rev-vdW-DF2//r2SCAN+rVV10 gives the reaction O-H* + ZnCl2 → O-ZnCl* + HCl (first ligand exchange) on hydroxylated monoclinic HfO2(-111), with 2.3 terminal OH and 2.3 bridging OH per nm² (1.31 nm² cell) (remark: r2SCAN+rVV10 missed its lab check on barriers) an activation barrier (from the adsorbed state) of 2.11 eV, a transition-state energy (relative to the separated reactants) of -0.01 eV and a reverse barrier (from the adsorbed products) of 0.09 eV.